Simulation summary

Formula	System	Functional	Remark	Bond cleavage energy at 0 K [eV]
gas-phase dissociation AcOEt → CH3C(O)OCH2 + CH3	parent molecule: ethyl acetate	PBE0-D3(BJ)//ωB97X-D3(BJ)	not checked against measurements; a structure keeps a stray imaginary mode	3.67
the gas-phase dissociation CHClBr → CHCl + Br	-	r2SCAN-D4//ωB97X-D3(BJ)	not checked against measurements; a ground state's spin is unsure	3.15
gas-phase dissociation InH3(PMe3) → InH3 + PMe3	-	ωB97M-V//ωB97X-D3(BJ)	not checked against measurements	0.83
gas-phase RhCl(NH2) fragmentation yielding RhCl and NH2	-	ωB97M-V//ωB97X-D3(BJ)	not checked against measurements; a ground state's spin is unsure	2.37
SnCl3 + I channel of gas-phase SnCl3I dissociation	-	CCSD(T)//ωB97X-D3(BJ)	not checked against measurements	2.43
SiClI2 + F channel of gas-phase SiFClI2 dissociation	-	CCSD(T)//ωB97X-D3(BJ)	not checked against measurements	6.33
the gas-phase dissociation HfBr3 → HfBr2 + Br	-	PBE0-D3(BJ)//ωB97X-D3(BJ)	not checked against measurements	4.56
gas-phase dissociation Ir(CO)(PMe3) → Ir(PMe3) + CO	-	r2SCAN-D4//ωB97X-D3(BJ)	not checked against measurements	2.60